YAuSi (11-20) surface [No. 186], film 6.4 angstroms in thickness | DFT-HSE06 (remark: doubtful: it includes the strain energy of another functional's geometry) | surface energy σ 1.51 J/m2
barium copper sulfur fluoride, (100)-oriented film, around 8 angstroms thick, outermost fluorine swapped out for hydrogen | DFT-HSE06 | IP 4.35 eV
ThNAt [No. 129], isolated sheet, 3 layers thick | HSE06+D3(BJ) | electron effective mass m* 0.46 mₑ
GaAl5N5P [Cm] | SOGGA | calculated widest band gap in the vicinity of the Fermi level 0.487 eV | calculated energy gap between occupied and unoccupied states 0.487 eV
CrAlSe3 [No. 36], neutral interstitial chromium (Cr_i), 30 atoms per supercell | HISS | calculated energy gap between occupied and unoccupied states 0.610 eV | net spin magnetic moment per cell 24 Bohr magnetons | maximum local spin moment 3.753 Bohr magnetons
ordered Hf0.8Ti0.2S2 [No. 164], neutral interstitial sulfur (S_i), 45 atoms per supercell | HSE06+D3(BJ) | calculated widest band gap in the vicinity of the Fermi level 0.789 eV | calculated energy gap between occupied and unoccupied states 0.789 eV
OsAl [Pm-3m], (110) surface, 8.5 Å film | r2SCAN+rVV10 | density of states N(E) averaged over approximately E_F ± 0.2 eV 0.822 states/eV per atom
CoPtZn2 [No. 225] | mBEEF | density of states N(E) averaged over approximately E_F ± 0.2 eV 0.387 states/eV per atom | average Fermi velocity 5.701 10⁵ m/s
CuAl5, (110)-oriented film, approximately 9 Å thick, {111} in cubic notation, with indium replacing the outermost aluminum | DFT-PBEsol | calculated band gap 0.00 eV
NiAs-type PtSn [P63/mmc], Fe substituting for Pt, 1 in 16 | DFT-PBEsol (remark: doubtful) | net spin magnetic moment per cell 1.575 Bohr magnetons
AgAuAl2O4 [P-6m2], (11-20) surface, 4.3 Å film | HSE12s | electron affinity (EA) 3.25 eV
Zr2Ti2CrN5 [No. 139] | MACE-MPA-0 (machine-learned potential) (remark: without LO-TO splitting) | maximum zone-center phonon frequency (no LO-TO splitting) 568 cm^-1
Sc3Rh2Ag (110) surface [No. 123], film 4.5 angstroms in thickness | r2SCAN+D3(BJ)-ATM | surface energy σ 1.57 J/m2
In2GaP2As (010) surface [No. 8], film 8.2 angstroms in thickness | DFT-r2SCAN | electron affinity (EA) 3.82 eV
ordered MgSn1.5Ge0.5O3 [No. 8] | SevenNet-l3i5 (machine-learned potential) | cell volume per atom 17.9 Å³ per atom
Ca2Cu3ZnGe4 [No. 115], neutral copper vacancy (V_Cu) (5-fold site), 30-atom supercell, referenced to the pure elements | DFT-r2SCAN | energy of formation 0.79 eV
TaPd [No. 129], lithium incorporated on the palladium sublattice (Li_Pd), 1-in-16 replacement | DFT-r2SCAN | cell parameter a 3.280 Å | lattice parameter c 6.074 Å | mean dopant-site bond length (CN = 14) 2.918 Å | relative change in mean atomic volume -0.344 %
Sc3NO3 (010) surface [No. 11], film 4.7 angstroms in thickness | HLE16 | IP 6.12 eV
SrRuGe3 (100) surface [No. 107], film 6.6 angstroms in thickness | vdW-DF-cx (remark: doubtful: it includes the strain energy of another functional's geometry) | surface energy σ 1.13 J/m2
ordered LiMg1.5Cd0.5ScTe4 [No. 5] | DFT-PBEsol | energy of mixing ΔE_mix (reference states: LiCd2ScTe4 and LiMg2ScTe4, both in space group I-42m) 0.265 meV per atom
MgAs4 [No. 14] | DFT-HSE06 | calculated band gap 0.70 eV
ordered KNaSe0.5Te0.5 [No. 99], rubidium incorporated on the sodium sublattice (Rb_Na), 1-in-8 replacement | DFT (LDA) (remark: doubtful: it includes the strain energy of another functional's geometry) | substitutional energy 0.67 eV
Cd4HgS4Te [Imm2], (100) surface, 6.4 Å film | DFT-PBEsol | surface energy σ 0.37 J/m2
ZnAl4O7 [No. 15], neutral antisite zinc on the aluminum sublattice (Zn_Al) (site 2 of 2), 48-atom supercell, referenced to the pure elements | DFT-HSE06 | energy of formation 6.77 eV
ordered In0.5Ga0.5As0.5Sb0.5 [No. 99], selenium incorporated on the arsenic sublattice (Se_As), 1-in-8 replacement | BEEF-vdW | density of states N(E) averaged over approximately E_F ± 0.4 eV 0.409 states/eV per atom
tiemannite (mercuric selenide), cobalt incorporated on the mercury sublattice (Co_Hg), 12.5% Co-doped | LDA+U | net spin magnetic moment per cell 2.969 Bohr magnetons | maximum local spin moment 2.457 Bohr magnetons
Pt9AuCu2 [P4/mmm] | DFT-r2SCAN | density of states N(E) averaged over approximately E_F ± 0.4 eV 0.830 states/eV per atom
Y2Sn3Sb [I41/amd], In substituting for Sn (12-fold site), 1 in 12 | DFT-r2SCAN | cell parameter a 4.361 Å | lattice parameter c 33.65 Å | mean dopant-site bond length (CN = 12) 3.413 Å | relative change in mean atomic volume -0.128 %
Ti2RuAl3 (10-10) surface [No. 194], film 4.4 angstroms in thickness | DFT-r2SCAN | mean distance to the closest neighbouring atom 2.525 Å | film thickness (nucleus to nucleus) 2.980 Å | shortest interatomic contact 2.492 Å
RhCoPt2 [No. 166] | PET-OMat-S (machine-learned potential) | K_0 211 GPa
CsPo [No. 194] | DFT-r2SCAN | cell parameter a 6.316 Å | lattice parameter c 6.447 Å | ρ_calc 5.098 g/cm3 | mean distance to the closest neighbouring atom 3.605 Å | shortest interatomic contact 3.223 Å
MgNbRuNi [No. 216] | DFT-r2SCAN | cell parameter a 6.157 Å | ρ_calc 7.884 g/cm3 | mean distance to the closest neighbouring atom 2.666 Å | average distance d_avg from Ru to the 8 nearest atoms 2.666 Å